{"formula": "Zr4S2Se5Te", "sg": "P3m1, No. 156", "xc": "r2SCAN+D3(BJ)", "formation energy [eV/atom]": -1.6}
{"formula": "ScRuCuSn", "sg": "F-43m, No. 216", "xc": "PET-OMat-S (machine-learned potential)", "formation energy [eV/atom]": -0.3}
{"formula": "CoCu5Al", "sg": "I4mm, No. 107", "xc": "GAM", "remark": "doubtful: it includes the strain energy of another functional's geometry", "formation energy [eV/atom]": 0.1}
{"formula": "Pb3CdSe4", "sg": "R-3m", "xc": "PET-OMAD-S (machine-learned potential)", "formation energy [eV/atom]": -0.5}
{"formula": "BaGaGeF", "sg": "P4/nmm, No. 129", "xc": "r2SCAN", "formation energy [eV/atom]": -1.9}
{"formula": "Mo2WN", "sg": "P63/mmc, No. 194", "xc": "SevenNet-0 (machine-learned potential)", "formation energy [eV/atom]": -0.2}
{"formula": "SnGeSe2", "sg": "R-3m", "xc": "LDA", "formation energy [eV/atom]": -0.4}
{"formula": "C13H6F4O4S", "sg": "P212121, No. 19", "xc": "LDA", "remark": "doubtful: it includes the strain energy of another functional's geometry", "formation energy [eV/atom]": -0.5}
{"formula": "Mg5HgSe3Te3", "sg": "P3m1, No. 156", "xc": "r2SCAN", "remark": "doubtful: it includes the strain energy of another functional's geometry", "formation energy [eV/atom]": -1.0}
{"formula": "LaNiSn2", "sg": "Cmcm, No. 63", "xc": "MS-PBEl", "remark": "doubtful: it includes the strain energy of another functional's geometry", "formation energy [eV/atom]": -0.7}
{"formula": "Ni3Au2AgSb2", "sg": "Amm2, No. 38", "xc": "r2SCAN", "formation energy [eV/atom]": 0.1}
{"formula": "Ag2SrSnSe4", "sg": "I-42m, No. 121", "xc": "PBEsol", "formation energy [eV/atom]": -0.6}
{"formula": "C2H2Cl4", "sg": "P21/c", "xc": "LDA", "remark": "doubtful: it includes the strain energy of another functional's geometry", "formation energy [eV/atom]": -0.4}
{"formula": "YbCuIn2", "sg": "Cmcm, No. 63", "xc": "MACE-MPA-0 (machine-learned potential)", "formation energy [eV/atom]": -0.4}
{"formula": "Cd2SeO", "sg": "P-4m2, No. 115", "xc": "r2SCAN+D3(BJ)", "formation energy [eV/atom]": -0.9}
{"formula": "Hg3CdS4", "sg": "Amm2, No. 38", "xc": "PBEsol", "formation energy [eV/atom]": -0.3}
{"formula": "Tl2Cu2TiSe4", "sg": "C2/m, No. 12", "xc": "r2SCAN", "formation energy [eV/atom]": -0.7}
{"formula": "Cr2Ga", "sg": "I4/mcm, No. 140", "xc": "PBEsol", "formation energy [eV/atom]": 0.2}
{"formula": "Cu2MnGeS4", "sg": "I-42m, No. 121", "xc": "r2SCAN", "formation energy [eV/atom]": -0.6}
{"formula": "C16H22Se8", "sg": "P-1, No. 2", "xc": "HSE06+D3(BJ)", "formation energy [eV/atom]": 0.1}
{"formula": "FePt3Ni8", "sg": "P2/m, No. 10", "xc": "r2SCAN", "remark": "doubtful: it includes the strain energy of another functional's geometry", "formation energy [eV/atom]": -0.1}
{"formula": "MgSbTe2I", "sg": "C2/m, No. 12", "xc": "PET-OMAD-S (machine-learned potential)", "formation energy [eV/atom]": -0.6}
{"formula": "Ta2MoSi2C5", "sg": "P3m1, No. 156", "xc": "HSE06", "remark": "doubtful: it includes the strain energy of another functional's geometry", "formation energy [eV/atom]": 0.1}
{"formula": "Co3Ni", "sg": "Pmmn, No. 59", "xc": "HSE06", "remark": "doubtful: it includes the strain energy of another functional's geometry", "formation energy [eV/atom]": 0.0}
{"formula": "Ti2VMoSe8", "sg": "Cm", "xc": "r2SCAN+rVV10", "formation energy [eV/atom]": -0.9}
{"formula": "Zn2PbSe4", "sg": "I-42m, No. 121", "xc": "LDA", "remark": "doubtful: it includes the strain energy of another functional's geometry", "formation energy [eV/atom]": -0.4}
{"formula": "Ag2AuGaF6", "sg": "C2/m, No. 12", "xc": "PET-MAD-S 1.6 (machine-learned potential)", "formation energy [eV/atom]": -1.8}
{"formula": "Ru3CoAl4", "sg": "Cmmm", "xc": "WC", "remark": "doubtful: it includes the strain energy of another functional's geometry", "formation energy [eV/atom]": -0.6}
{"formula": "Cd5ZnS4TeSe", "sg": "Pm, No. 6", "xc": "PET-MAD-S 1.6 (machine-learned potential)", "formation energy [eV/atom]": -0.8}
{"formula": "PbB2SnO6", "sg": "R-3, No. 148", "xc": "RPA@r2SCAN", "formation energy [eV/atom]": -2.2}
{"formula": "FeCo4Ga", "sg": "C2/m", "xc": "r2SCAN", "remark": "doubtful: it includes the strain energy of another functional's geometry", "formation energy [eV/atom]": -0.1}
{"formula": "Au5Cu4Ge2Sb", "sg": "P3m1, No. 156", "xc": "PET-OMat-S (machine-learned potential)", "formation energy [eV/atom]": 0.1}